First-principles data

Within rVV10, ZrPtS3Te [P3m1] (under biaxial strain of -0.5% in the (0001) plane) is found to have a strain energy of 0.537 meV per atom and a direction-averaged in-plane stress σ_ip (positive for tension) of -0.696 GPa.

Within HISS, TaRuRhGa intermetallic [F-43m] (same cell size and shape as ZrRuRhGa) is found to have a DOS within ~0.2 eV of E_F of 0.781 states/eV per atom and a Fermi-surface average of v_F of 2.854 10⁵ m/s.

Within HSE06+D3(BJ), AlGa2P3Ge3S3 [P31m] is found to have a directionally averaged hole effective mass (harmonic mean) of 0.330 m₀, an isotropic shear modulus μ (Hill approximation) of 29.20 GPa, a modulus of elasticity (Hill average) of 71.37 GPa, a maximum zone-centre phonon frequency ω_max of the modelled cell of 448.3 cm⁻¹, a mixing energy relative to AlPGeS and GaPGeS in the P3m1 structure of -2.037 meV per atom and a Hill-averaged Poisson ratio of 0.222.

Within r2SCAN+D3(BJ), hafnium selenide (HfSe3) [P2_1/m] (-1.5% axial strain in the [010] direction) is found to have a strain energy of 2.387 meV per atom and a uniaxial tensile stress (negative in compression) of -2.143 GPa.

cesium rubidium magnesium phosphide (CsRbMg2P2) [P4mm] was studied in vdW-DF3-opt1 (remark: without LO-TO splitting), where its highest Γ-point phonon frequency equals 332 cm⁻¹.

ordered Ge0.75Si0.25 [Pmma] was studied in PET-MAD-S 1.6 (machine-learned potential), where its lowest optical-branch frequency at the BZ center (negative for an imaginary mode) equals 70.46 cm⁻¹.

Within optB86b-vdW, GeBi2S4 [R-3m] (remark: doubtful: it includes the strain energy of another functional's geometry) is found to have a formation energy from the elements of -0.47 eV per atom.

Within HSE, theta-Al2Cu is found to have a DOS within ~0.2 eV of E_F of 0.271 states/eV per atom.

WTiSiGe3 [Cm] was studied in GGA-PBEsol, where its incompressibility equals 159 GPa.

Within r2SCANh, double perovskite LiLa2NbO6 (strained +4.5% in shear between [001] and [010]) is found to have a computed minimum direct energy gap of 4.947 eV.

Within SevenNet-l3i5 (machine-learned potential), AlNiCu4 intermetallic [P4/mmm] (remark: doubtful: the cell is unstable against strain in DFT) is found to have a C11 of 121.8 GPa, a C12 of 139.0 GPa, a C13 of 127.7 GPa, a C33 of 152.1 GPa and a C44 of 64.57 GPa.

iron copper sulfide (FeCu4S4) [I-42m] (+3% axial strain along [001] at fixed cross-section) was studied in GGA-PBEsol (remark: without LO-TO splitting), where its highest Γ-point phonon frequency equals 354 cm⁻¹.

Within PBEsol+SOC, WO3 [Pm-3m] (+2.4% biaxial strain in the (111) plane) is found to have a strain energy of 14.71 meV per atom and a direction-averaged in-plane stress σ_ip (positive for tension) of 7.134 GPa.

Within vdW-DF, rutile MoO2 [P42/mnm] (remark: doubtful: the run may have ended in a false, metastable or unconverged electronic or spin state) is found to have a DOS within ~0.2 eV of E_F of 1.315 states/eV per atom and a largest local magnetic moment (spin contribution) of 0.000 μ_B.

Within HSE, Co3NiF4Br4 [Cm] is found to have a computed band-gap energy of 3.54 eV.

tetragonal YNbO4 [I4_1/a] (under biaxial strain of +1.6% in the (001) plane) was studied in r²SCAN, where its lowest optical-branch frequency at the BZ center (negative for an imaginary mode) equals 117.8 cm⁻¹, its mean high-frequency relative permittivity equals 4.391, its orientationally averaged refractive index in the long-wavelength limit equals 2.096 and its Δn (n_e − n_o) equals -0.077.